When the reaction SiH2SiH2* → 2 SiH2* on Sc/Si-terminated ScSi(010) (axes c < a < b) is calculated with harmonic transition-state theory on r²SCAN+rVV10//rev-vdW-DF2 (remark: the same calculation in rev-vdW-DF2 missed its lab check on barriers), the log10 k_fwd (s⁻¹) at 200 °C is 5.5, the log10 k_fwd (s⁻¹) at 300 °C is 6.8, the log10 k_fwd (s⁻¹) at 400 °C is 7.7 and the common logarithm of the rate constant of the back reaction in s⁻¹ per site, at 300 °C and unit coverages is 6.3. We ran r2SCAN meta-GGA on Ag migration by the vacancy mechanism in MoC (space group P-6m2) (on Mo's site, paired with a vacancy of Mo, rich limits set by the pure elements or spontaneous vacancies, ignoring other compounds) (remark: this method missed its lab check; diffusion in real samples may be far faster) and found that its activation energy of diffusion with equilibrium vacancies, Mo-rich is 8.43 eV and its activation energy of diffusion with equilibrium vacancies, C-rich is 8.00 eV. We ran DFT (PBEsol) on rocksalt-structured AlN with 16.7% of its cation sites taken by Ga and 16.7% by Y (zero external stress, random alloy modelled by one Al₃₂Ga₈Y₈N₄₈ SQS) (remark: the same calculation in r2SCAN+rVV10 missed its lab check) and found that its energy relative to the wurtzite phase is 305.6 meV per formula unit. We ran r2SCAN meta-GGA on mode I cleavage on (110) in SrF₂ (space group Fm-3m) (fluorite phase, cleavage across a 2.05 Å interlayer gap, exposing strontium and fluorine on each face) and found that its broken-bond density is 33.8 per nm² and its longitudinal modulus along the plane normal is 121 GPa. When H₃PO₄-promoted hydrolysis of the boron–nitrogen bond of B(NH₂)₂-NHB(NH₂)₂, a cluster model of BN, in water (explicit solvation by 3 further H2O, 1 mol dm⁻³ etchant, by an associative mechanism) is calculated with r²SCAN-D4/SMD//B3LYP-D4 (remark: this method missed its lab check), the relative free energy ΔG of the adduct INT3 at 25 °C with the separated reactants as reference is -63.8 kJ mol⁻¹, the free energy of TS4 (3 hydrogen transfers) relative to the isolated reactants at 25 °C is -3.6 kJ mol⁻¹, the Gibbs free energy change from the separated reactants to the fourth intermediate (an adduct) at 25 °C is -48.0 kJ mol⁻¹, the Gibbs free energy of the fifth transition state (B–N bond cleavage) relative to the separated reactants at 25 °C is -9.8 kJ mol⁻¹ and the relative Gibbs energy of the post-reaction complex (25 °C, separated reactants as zero) is -89.0 kJ mol⁻¹. We ran optB86b-vdW on r²SCAN geometries on Fe on Ti's site in TiAlN2 (space group I41/amd) (an ordered alloy) (remark: not checked against measurements) and found that its defect formation energy of dissolved Fe, chemical potentials fixed by bulk Fe and bulk Ti is 3.59 eV. When Zr replacing Al neighboring Zr replacing Al in wurtzite AlN (space group P6₃mc) (charge -1, spin 1/2, about Cs symmetry, nucleus: N with 3 Al at 1.87 to 1.88 Å and 2 Zr at 2.17 to 2.62 Å, 2.62 Å from the atom with the most spin) is calculated with HSE06 hybrid DFT, the isotropic hyperfine parameter A_iso of ¹⁴N is -1.36 MHz, the dipolar hyperfine coupling T of ¹⁴N (A∥ = A_iso + 2T) is 1.50 MHz, the CQ(¹⁴N) is -1.04 MHz, the nuclear quadrupole coupling asymmetry η is 0.69, the local spin population from Voronoi analysis is 0.044 electrons and the local p-channel spin population (PAW-sphere projection) is 0.012 electrons. We ran r²SCAN+rVV10 on the W monomer on Mo(110) with a quarter of the first-layer atoms replaced by Ag (remark: this method missed its lab check on metal adatoms; the adatom is metastable, as it's lower once it enters or rearranges the surface; the added element's arrangement is assumed) and found that its Ead, free-atom reference (negative for exothermic adsorption) is -6.513 eV. When a C atom (bonded to 3 C and Ru) of intact adsorbed Ru(EtCp)2 on clean m-HfO₂(001) (surface coverage 0.95 nm⁻²) is calculated with r²SCAN on r²SCAN+rVV10 geometries (remark: the surface is metastable, as it has a lower form; partly dissociated, with a bond stretched by over 18%; a bond of the surface opens), the initial-state Bader charge of C (no core hole) is -0.07 e, the QTAIM charge of C in the presence of the core hole, including the hole's charge is -1.14 e and the ΔN_Bader of the adsorbate (core-hole state minus ground state, overestimates charge transfer) is 0.21. We ran PBE0-D3(BJ) on r²SCAN+rVV10 geometries on the reaction Ge-Se + H2 → Ge-H + H-Se of one molecule with one Ge-Se bond in a-GeSe₂ (for one 2.53 Å Ge–Se bond chosen for its low-energy transition state, attacked Ge coordinated by 3 Se, leaving Se by 2 Ge, Ge–Se–Ge angle 89°) (remark: a learned potential made the glass) and found that its computed E_LUMO − E_HOMO at Γ for the starting cell without the molecule is 2.39 eV, its computed Eg (supercell, Γ, pre-reaction complex) is 2.40 eV, its computed zone-centre energy gap of the cell at the reaction's saddle point is 2.53 eV and its computed Γ-point band gap of the product supercell is 2.31 eV. We ran optB88-vdW//rev-vdW-DF2 on atomic H adsorbed on Al-terminated RuAl(100) precovered with 11.2 CO per nm² (1.07 nm² cell) (remark: the same calculation in rev-vdW-DF2 missed its lab check on clean surfaces; an adsorbed state may be short-lived) and found that its E_f [reference species: H₂(g)] is -0.13 eV and its adsorption energy difference from the bare surface (positive if weaker) is 0.12 eV. When the gas-phase ligand exchange MoO2I2 + SiCl4 → MoO2ClI + SiCl3I is calculated with CCSD(T)//ωB97X-D3(BJ) (remark: not checked against measurements; its basis overbinds saddles with such heavy atoms, so the barrier is probably too low), the enthalpy barrier at 298 K with respect to the free reactants on the singlet potential energy surface is 128.7 kJ mol⁻¹. When an O atom (of a hydroxyl; neighbours Ga at 2.12 Å (which has 5 O), In at 2.15 Å (5 O), In at 2.27 Å (6 O); H at 0.975 Å; 0.97 Å from the defect) at interstitial H (charge -1; as a hydroxyl; nearest metals In at 2.4 Å, Ga at 2.5 Å, In at 2.8 Å, In at 2.8 Å and In at 3.2 Å) in amorphous InGaZnO_x (In/Ga/Zn molar ratio 2/1/1) is calculated with HSE06 ΔSCF on r²SCAN geometries (remark: a learned potential made the glass; it may ionize in a larger cell; metals trap two of the electrons, and in HSE06 such forms are almost never as stable as charge +1; includes a lasting rearrangement of the glass; without the cell's charged background, about 0.2 eV higher per unit of positive charge), the O 1s core-level shift (CLS) from the mean O binding energy in the pristine film is 1.49 eV. When an O atom (of a hydroxyl; neighbours Zn at 2.06 Å (which has 4 O), In at 2.20 Å (6 O), In at 2.32 Å (6 O); H at 0.983 Å; 0.98 Å from the defect) at interstitial H (charge +1; as a hydroxyl; nearest metals Zn at 2.4 Å, Ga at 2.4 Å, In at 2.6 Å, In at 2.6 Å and In at 2.7 Å) in amorphous InGaZnO_x (In/Ga/Zn molar ratio 1/2/1) is calculated with LAK with a full core hole on r²SCAN geometries (remark: such values missed their lab check; a learned potential made the glass), the O K-edge absorption onset shift relative to the same atom without the defect is 2.32 eV and the shift in the center of gravity of the O K-edge absorption relative to the same atom without the defect is 0.97 eV. We ran r²SCAN+rVV10 on the reaction Ta-N + H2S → Ta-SH + H-N of one molecule with one Ta-N bond in a-Ta₃N₅ (at one 2.01 Å bond picked for a low transition state and as typical, with the attacked Ta bonded to 5 N, and the leaving N to 3 Ta at angles of 101° and 141° to the bond) (remark: this method missed its lab check on reaction energies; a learned potential made the glass; other bonds change too; the search is unsure in glasses with a metal; the molecule falls apart with no barrier; the attacked bond doesn't fully break; includes a lasting rearrangement of the glass) and found that its ΔGr (T = 25 °C, pi = 1 bar for every gas) is 0.74 eV, its ΔGr (T = 400 °C, pi = 1 bar for every gas) is 1.43 eV and its ΔGr (T = 900 °C, pi = 1 bar for every gas) is 2.32 eV. We ran LAK on r²SCAN geometries on an In atom (bonded to 6 O at 2.09 to 2.31 Å) in non-crystalline In-Zn oxide of metal composition In:Zn = 1:5 (pristine structure from quench run 5) (remark: such values missed their lab check, which had only other elements; a learned potential made the glass) and found that its ¹¹⁵In quadrupolar coupling constant C_Q is 192 MHz. We ran r2SCAN meta-GGA on the Ag_Cu-B_i pair in Cu (space group Fm-3m) (supercell of 108 sites, pair distance 2.93 Å, 3 shared host neighbours, B with 6 neighbouring Cu) and found that its V_rel(pair) − ΣV_rel(isolated defects) is -0.4 Å³, its maximum host-atom displacement is 0.24 angstrom, its Bader charge on Ag is -0.11 e, its shortest silver-copper distance is 2.61 angstrom, its displacement of Ag from the ideal lattice site is 0.04 angstrom and its Bader charge on B is -0.25 e. When the reaction MoF6* + SiCl3* → MoF5* + SiCl3F* on Mo/Si-terminated tetragonal MoSi2(110) is calculated with RPBE//rev-vdW-DF2 (remark: DFT didn't follow the whole path), the Ea relative to separately adsorbed reactants is 0.73 eV. We ran r2SCAN meta-GGA on Be migration by the interstitial mechanism in TaC (space group Fm-3m) and found that its QB(Be, TS) from Bader charge analysis is 1.55 e, its local magnetic moment on Be in the transition state is 0 Bohr magnetons, its defect relaxation volume in the saddle-point configuration is 11.0 Å³, its nearest beryllium-carbon distance at the transition state is 1.62 angstrom and its nearest beryllium-tantalum distance at the transition state is 2.04 angstrom. We ran r²SCAN-D4//ωB97X-D3(BJ) on the gas-phase protolysis SiBr4 + (CH3)2NNH2 → SiBr3NHN(CH3)2 + HBr and found that its molar reaction enthalpy ΔrH at T = 298 K is 1.7 kJ mol⁻¹. When an O vacancy near the interface of amorphous ZrO2 on amorphous Al2O3 (3.2 Å into the amorphous ZrO2 from interface 1, at a site bonded to 3 Zr) is calculated with HSE06 hybrid DFT (remark: one site in one model; this method missed its lab check), the isotropic part of the 91Zr hyperfine tensor at the atom with the largest spin, charge state +1 is -48.1 MHz. When a Si dangling bond (backed by three O) with added O near the interface of SiO2 on Si0.75Ge0.25(110) strained to Si (distance from interface 2 into the amorphous SiO₂: 4.3 Å) is calculated with HSE06 hybrid DFT (remark: one site in one model; one charge is only metastable; a lower structure may be missing; this method missed its lab check), the thermodynamic charge transition level ε(0/-1) referenced to the Si₀.₇₅Ge₀.₂₅ valence band maximum is -0.27 eV. When a 4-atom In cluster on W(110), with half a layer of O in threefold hollows (2×1) (lowest flat-lying form) is calculated with r²SCAN+rVV10, the shortest In-In internuclear distance in the cluster is 3.06 angstrom, the closest contact with a surface O atom is 2.45 angstrom, the Bader net charge on the supported cluster (positive = electron-deficient) is 1.49 e, the μ_spin(cluster), Hirshfeld is 0.0 Bohr magnetons and the energy to detach the cluster from the support with its shape held frozen (positive if bound) is 7.65 eV. We ran binary-encounter-Bethe (BEB) theory on G0W0 levels//ωB97X-D3(BJ) on gaseous CF3Br (name: bromotrifluoromethane) (remark: not checked against measurements) and found that its total ionisation cross section σ_ion for 12 eV electrons is 0.0176 Å², its total ionisation cross section σ_ion for 15 eV electrons is 0.669 Å², its total ionisation cross section σ_ion for 20 eV electrons is 2.05 Å², its total ionisation cross section σ_ion for 30 eV electrons is 4.68 Å², its total ionisation cross section σ_ion for 50 eV electrons is 7.34 Å² and its total ionisation cross section σ_ion for 70 eV electrons is 8.28 Å². We ran rev-vdW-DF2 on Nb_Se defect in a free-standing 2H-MoSe₂ monolayer (remark: such values missed their lab check) and found that its trap level Et − Ev (+1/0) is 0.73 eV, its trap depth Ec − Et (+1/0) is 0.76 eV and its (+1/0) charge transition level relative to the vacuum level is -4.80 eV. When Si on C's site near the interface of Al2O3 on 4H-SiC(0001) (3.2 Å into the 4H-SiC from interface 2, the C face, (000-1), of 4H-SiC against Al2O3, at a site bonded to 4 Si) is calculated with HSE06 hybrid DFT (remark: one site in one model), the net spin moment, q = -2 is 0.00 Bohr magnetons, the shortest interatomic distance from the Si atom to a bonded neighbour, C, charge state -2 is 1.898 angstrom and the Q(Si) from IAO analysis, charge state -2 is 0.09 e. We ran DFT (PBEsol) on Ge diffusion within the Σ5 symmetric tilt grain boundary with (210) boundary plane and [001] tilt axis in fcc Ir (remark: the same calculation in r2SCAN missed its lab check) and found that its sum of migration energy along [001] and any defect formation energy is 2.46 eV, its sum of migration energy along [1-20] and any defect formation energy is 3.36 eV, its activation energy in the easiest direction minus the bulk value is -1.42 eV and its difference between grain-boundary and bulk activation energies plus segregation energy (lowest-barrier direction) is -2.68 eV. When F replacing O neighboring Ca replacing Ga in β-Ga₂O₃ (charge +1, spin 1/2, on the O site with 3 Ga at a mean 1.91 Å and the Ga site with 6 O at a mean 2.00 Å, about C1 symmetry, nucleus: Ca with 5 O at 2.13 to 2.31 Å and 1 F at 2.24 Å, part of the defect, 2.31 Å from the atom with the most spin) is calculated with PBEsol on HSE06 geometries (remark: the isotropic part lacks core polarization), the A_iso(⁴³Ca) is 2.17 MHz and the anisotropic ⁴³Ca hyperfine constant b (A∥ = a + 2b) is -0.25 MHz. We ran ωB97M-V/SMD//B3LYP-D4 with no outer waters on the uncharged aqueous species [RuO₂(C₄H₄O₆)(H₂O)] (trigonal bipyramidal, triplet, ligand bound by 1 alcohol O and 1 carboxyl O, protonated at alcohol O and carboxyl O; ligand, in any protonation state: L-tartrate) and found that its HOMO energy level (E_HOMO) is -10.336 eV, its orbital energy of the possibly diffuse LUMO is -2.241 eV, its solvation energy ΔE_solv in implicit solvent is -166.3 kJ mol⁻¹ and its molecular electric dipole moment is 14.23 D. We ran ωB97M-V//ωB97X-D3(BJ) on the gas-phase dissociation Mg(SiMe3)Cl → Mg(SiMe3) + Cl (remark: not checked against measurements) and found that its 0 K bond dissociation energy is 4.96 eV. When an ordered alloy with Ta on 1 of 16 Ru sites in Ru (space group P63/mmc) (neutral Ru15Ta cell of symmetry P-6m2, in tension along [0001], other stresses relaxed) is calculated with r2SCAN meta-GGA (remark: run without spin, though a magnetic state lies lower at the highest stress), the elastic strain energy per atom under a tensile strain of 11.2% is 231.0 meV/atom, the elastic strain energy per atom under a tensile strain of 12.5% is 272.8 meV/atom and the elastic strain energy per atom under a tensile strain of 15% is 351.6 meV/atom. We ran r²SCAN+rVV10 on a vacuum-separated HfO₂ (-111) slab containing 6 cation layers and constructed from the monoclinic structure (space group P21/c) (both faces carrying 2 H₂O each, Y-doped (2 Y for Hf, 1 V_O) per 44 Å² cell, dopants just beneath the outermost cation layer) (remark: not checked against measurements) and found that its average ECN of Y is 6.85, its average bond length d_avg at the Y site is 2.301 angstrom, its avg. Y partial charge (Bader) is 2.24 e, its minimum distance between yttrium atoms is 3.65 angstrom, its min. V_O–Y spacing is 3.43 angstrom and its average change in host bond vectors far from the dopant sites is 0.05 angstrom.